| crystal | space group | system | method | remark | substitutional energy [eV] |
|---|---|---|---|---|---|
| ZrRh3Zn2 | P-3m1, #164 | substitutional vanadium on the Zr site, 1/6 substitution | DFT-LDA | doubtful: it includes the strain energy of another functional's geometry | 1.2 |
| TaRe3S4Te4 | R3m, #160 | point defect In_Ta, 1/4 substitution | r2SCAN+SOC | doubtful: it includes the strain energy of another functional's geometry | 2.2 |